| formula | symmetry | theory | result |
|---|---|---|---|
| LiFeGe2O6 | C2/c | r²SCAN+U | distance to the next valence band of its spin 0.09 eV |
| LiPt2Al | I4/mmm | r2SCAN | nearest neighbours (Li–Pt) 2.59 Å; nearest neighbours (Pt–Al) 2.59 Å |
| Ba2Ir4Sn3Sb | P-4m2, #115 | r2SCAN | formation energy -0.51 eV per atom |
| La2MnVS6 | P2_1/c, #14 | r2SCAN | mean Bader basin volume (La) 20.1 Å³; mean Bader basin volume (Mn) 10.4 Å³; mean Bader basin volume (V) 9.8 Å³; mean Bader basin volume (S) 25.0 Å³ |
| Li6HfZr2N6 | P-31m, #162 | r2SCAN | volume 10.0 Å³ per atom |
| La3GaO | C2/m, #12 | r²SCAN+rVV10 | bulk modulus 37 GPa |
| CrTe2 | C2/m, #12 | HSE06 | theoretical band gap 0.00 eV |
| BiRhBr6 | C2, #5 | r²SCAN+rVV10 shifted to the HSE06 gap | refractive index at long wavelengths 2.30; electronic permittivity 5.31; refractive index at 589 nm 2.47; birefringence at long wavelengths 0.077; birefringence at 589 nm 0.093; onset of direct absorption at 1 per μm 2.54 eV |
| Cs4Pa3Si4O17 | C2/m, #12 | HSE06 | sizes of the largest moments within atomic spheres (Pa) 0.38 μB |
| Ca3IrAg2 | Cmmm, #65 | r2SCAN | volume 22.9 Å³ per atom |
| YRh2In | P4/mmm, #123 | r2SCAN | electrons per atom (filled shells, Y 4d) 2.0; band centre from the Fermi level (filled shells, Y 4d) -2.53 eV; electrons per atom (filled shells, Rh 4d) 8.4; band centre from the Fermi level (filled shells, Rh 4d) -2.35 eV; electrons per atom (filled shells, In 5s) 1.0; band centre from the Fermi level (filled shells, In 5s) -6.54 eV |
| Ta2MoIr | Fm-3m, #225 | r2SCAN | shear modulus 122 GPa; Young's modulus 318 GPa; Poisson ratio 0.30; density 16.6 g/cm³; hydrostatic bulk modulus 271 GPa; universal anisotropy index 0.00 |
| Li4CeY3Se8 | R-3m, #166 | r2SCAN | energy above hull 4 meV/atom; cohesive energy 4.63 eV/atom; density 4.66 g/cm³ |
| Cd4ZnSe5 | R3m, #160 | r²SCAN+rVV10 | electron mass (in the ab plane) 0.11 m_e; electron mass (along c) 0.11 m_e |
| CuSe3O9 | Cc, #9 | r²SCAN+U | magnetic moment 0.08 μB per atom |
| C4H7Al3FN2O12P3 | P-1, #2 | r²SCAN+rVV10 shifted to the HSE06 gap | refractive index at 589 nm (at 42° from b) 1.48; refractive index at 589 nm (at 19° from a) 1.56; refractive index at 589 nm (at 38° from c) 1.58 |